DFT results

PBEsol predicts that HfNb2O7 (space group Pa-3) has a bulk modulus of 55 GPa. SevenNet-0 (machine-learned potential) predicts that Zr4InC2Se (space group P-6m2) has a bulk modulus of 125 GPa. SevenNet-l3i5 (machine-learned potential) gives ordered Hf0.25Zr0.25Ti0.5N (space group Pmm2) a bulk modulus of 276 GPa. MACE-MPA-0 (machine-learned potential) predicts that Nb2TaVC4 (space group R-3m) has a bulk modulus of 325 GPa. PBEsol predicts that YScAs (space group P4/nmm) has a bulk modulus of 86 GPa. HSE06 predicts that LaAgNiZn (space group R3m) has a bulk modulus of 72 GPa. PET-OMat-S (machine-learned potential) predicts that Cu3AsTe4 (space group I-42m) has a bulk modulus of 53 GPa. SOGGA gives ordered Hg0.8Cd0.2Se0.4Te0.6 (space group Imm2) a bulk modulus of 47 GPa. PBEsol gives Y6InGa2P3 (space group C2/m) a bulk modulus of 69 GPa. HSE06 predicts that ordered CaAuAs0.5Sb0.5 (space group P3m1) has a bulk modulus of 55 GPa. PBEsol gives Ni2AuSn2 (space group P3m1) a bulk modulus of 134 GPa. PBEsol predicts that Ir5Ru3 (space group P4/mmm) has a bulk modulus of 374 GPa. PBEsol predicts that KZn2AlO4 (space group I-42m) has a bulk modulus of 108 GPa. PBEsol gives RhPtZnGa (space group Pmmm) a bulk modulus of 207 GPa. MACE-MPA-0 (machine-learned potential) predicts that TaAgGa2 (space group P4/mmm) has a bulk modulus of 136 GPa. PBEsol predicts that W2AuPd3 (space group Pmm2) has a bulk modulus of 264 GPa. PBEsol gives Ca3LaPd2Zn4 (space group C2) a bulk modulus of 58 GPa. SevenNet-0 (machine-learned potential) predicts that Ru2PtPd (space group P4/mmm) has a bulk modulus of 252 GPa. PBEsol gives ScGaAl (space group P4/nmm) a bulk modulus of 88 GPa. rigid-ion Morse (force field) predicts that ordered Ba0.5Sr0.5Zn2O3 (space group C2/m) has a bulk modulus of 121 GPa. PBEsol predicts that Fe3Ni3Zn2C2 (space group Fmmm) has a bulk modulus of 223 GPa. PBEsol predicts that CsCO3 (space group R-3c) has a bulk modulus of 13 GPa. PET-MAD-S 1.6 (machine-learned potential) predicts that Al5Sb3Se3 (space group Pmm2) has a bulk modulus of 36 GPa. rVV10 predicts that Hf2SnS3Se3 (space group P3m1) has a bulk modulus of 37 GPa. PBEsol gives NbAg4 (space group I4/m) a bulk modulus of 142 GPa. PBEsol gives BeZnS2 (space group Pmn2_1) a bulk modulus of 86 GPa. PBEsol gives ordered AlP0.25As0.25Sb0.5 (space group I-42m) a bulk modulus of 64 GPa. PBEsol predicts that SrNi3 (space group R-3m) has a bulk modulus of 84 GPa. PBEsol gives Fe2Ni3Pd (space group P4/mmm) a bulk modulus of 213 GPa. PBEsol predicts that Pt3HgO6 (space group Cmmm) has a bulk modulus of 216 GPa. PET-MAD-S 1.6 (machine-learned potential) gives K5CuO2Te (space group P4/mmm) a bulk modulus of 25 GPa. PBEsol predicts that CsYHgBr6 (space group P312) has a bulk modulus of 12 GPa.